DFT results

Crystal & Symmetry & System & Method & Remark & Surface formation energy [J m-2] \\
\hline
Ru$_2$Co$_2$CuAl$_5$(110) slab & P4/mmm & 6.3 Å slab & DFT-PBEsol & - & 2.2 \\
HfTaVC$_2$(11$\bar{2}$0) slab & R3m & 6.2 Å slab & DFT-r2SCAN & - & 3.2 \\
HgGaSbTe & R3m & (11-20) surface, 6.6 Å film & MS0 & doubtful: it includes the strain energy of another functional's geometry & 0.3 \\
BaSn2Te3 & P-1 & (010) surface, 20.9 Å film & DFT-HSE06 & doubtful: it includes the strain energy of another functional's geometry & 0.3 \\
CrB-type ScGa(100) slab & - & 15.8 Å slab & DFT-HSE06 & doubtful: it includes the strain energy of another functional's geometry & 1.6 \\
BaVS3 & Cmc21 & (010) surface, 5.7 Å film & CHGNet 0.3.0 (machine-learned potential) & - & 0.1 \\
CaLa$_2$Zn(001) slab & Immm & 6.1 Å slab & HSEsol+SOC & doubtful: it includes the strain energy of another functional's geometry & 1.1 \\
RbKCaH$_4$(100) slab & I4mm & 11.0 Å slab & TPSS & doubtful: it includes the strain energy of another functional's geometry & 0.3 \\
Ti$_4$MoBi(110) slab & C2/m & 12.9 Å slab & HSEsol & doubtful: it includes the strain energy of another functional's geometry & 1.9 \\
SmB2C2 & P4/mbm, No. 127 & (101) surface, slab thickness = 6.1 Å & DFT-PBEsol & - & 2.0 \\
HgSnBi$_2$(11$\bar{2}$0) slab & R$\bar{3}$m & 8.8 Å slab & r2SCAN+rVV10 & doubtful: it includes the strain energy of another functional's geometry & 0.5 \\
BaY$_4$In$_5$(110) slab & P4/mmm & 10.7 Å slab & DFT-r2SCAN & - & 0.8 \\
Mg$_2$GeSe$_4$(101) slab & I$\bar{4}$2m & 10.5 Å slab & PET-OMat-S (machine-learned potential) & - & 0.3 \\
Co$_2$PtNi$_3$(0001) slab & R$\bar{3}$m & 18.5 Å slab & EAM (force field) & - & 2.3 \\
Ba$_5$Ca(010) slab & Amm2 & 6.4 Å slab & DFT-r2SCAN & doubtful: the cells may differ in a second way, such as a distortion that only some of them made, so their differences needn't come from the stated change & 0.4 \\
CdZn2S2Se & R3m & (11-20) surface, 7.9 Å film & DFT-HSE06 & - & 0.3 \\
TiCoGeSi(100) slab & Pmn2$_1$ & 5.7 Å slab & DFT-PBEsol & - & 1.6 \\
Hf$_3$ZrBi$_2$As$_2$(11$\bar{2}$0) slab & P3m1 & 9.8 Å slab & DFT-HSE06 & doubtful: it includes the strain energy of another functional's geometry & 1.4 \\
UCoP$_2$(100) slab & P4/nmm & 3.6 Å slab & PBEsol+SOC & - & 1.7 \\
Y$_6$Zn$_5$Al(010) slab & Cmmm & 22.5 Å slab & DFT-r2SCAN & - & 1.2 \\
Hf$_2$PbC(11$\bar{2}$0) slab & P6$_3$/mmc & 5.0 Å slab & rev-vdW-DF2 & doubtful: it includes the strain energy of another functional's geometry & 2.1 \\
La$_5$YAs$_6$(010) slab & C2/m & 19.3 Å slab & DFT-r2SCAN & - & 1.2 \\
LaCrSe$_3$(010) slab & Pnma & 3.9 Å slab & DFT-r2SCAN & doubtful: it includes the strain energy of another functional's geometry & 0.5 \\
Cu$_2$CdSiSe$_3$Te(010) slab & Cm & 4.1 Å slab & DFT-HSE06 & - & 0.3 \\
CrNi4 & I4/m & (110) surface, 11.7 Å film & optB88-vdW & doubtful: it includes the strain energy of another functional's geometry & 3.1 \\
Mg3Y3CuGe2 & P-62m & (10-10) surface, 12.4 Å film & WC & doubtful: it includes the strain energy of another functional's geometry & 1.4 \\
Sr$_3$Al$_2$O$_6$(101) slab & I4/mmm & 11.0 Å slab & DFT-r2SCAN & - & 1.0 \\
Sr$_2$Ca(110) slab & I4/mmm & 14.5 Å slab & DFT-r2SCAN & - & 0.4 \\
MgNi$_2$Si$_2$(100) slab & I4/mmm & 11.4 Å slab & DFT-PBEsol & - & 1.5 \\
Ag$_4$CuZn$_5$(110) slab & P4/mmm & 8.4 Å slab & HISS & doubtful: it includes the strain energy of another functional's geometry & 1.0 \\
Sc$_2$Se(100) slab & Pnma & 14.4 Å slab & r2SCAN+D3(BJ)-ATM & - & 1.1 \\
BaGaAlTe$_4$(100) slab & P4/nbm & 4.2 Å slab & PET-OMat-S (machine-learned potential) & - & 0.2 \\